| formula | symmetry | method | result |
|---|---|---|---|
| Cu6Au5Zn | Immm | r2SCAN meta-GGA | Bader volume averaged over Cu sites 11.3 Å3; Bader volume averaged over Au sites 18.2 Å3; Bader volume averaged over Zn sites 11.9 Å3 |
| iron(II) aluminate (FeAl₂O₄) | P1 | r²SCAN+U | conduction-band effective mass 6.70 m₀ |
| Ta5Nb6Au | Immm | r2SCAN meta-GGA | interband part of Im ε(ω) at a photon energy of 3 eV 16; interband part of Im ε(ω) at a photon energy of 5 eV 16 |
| Fe4O(PO4)2 | P21/c | r²SCAN+U shifted to the HSE06 gap | static refractive index n(0) 1.80; electronic contribution to the dielectric constant 3.23; 589 nm refractive index 1.83; birefringence in the long-wavelength limit 0.004; Δn at 589 nm 0.005; Abbe number 40 |